Calculated properties

bare Cu(111) versus methylated amorphous SiO2 (a model of SiOCH), with 2.8 Si-CH3 and 1.4 OH per nm², initial uptake of HfCl4 after the inhibitor acetylacetone (enol) (100 Pa; a full layer wherever it stays), precursor pressure at the surface 10 Pa by transition-state theory on r2SCAN+rVV10 (no better than guessing on published processes) (remark: this method missed its lab check on sticking probabilities; first steps on ideal surfaces, not a film's selectivity; one patch of a glass that a learned potential made; the slab may have a lower form; this approach missed its lab check on selectivity; uptake on Cu(111) may be too high) → log10(R_Cu(111)/R_SiOCH) for uptake at 150 °C 0.7, log10(R_Cu(111)/R_SiOCH) for uptake at 250 °C 1.4, log10(R_Cu(111)/R_SiOCH) for uptake at 350 °C 1.8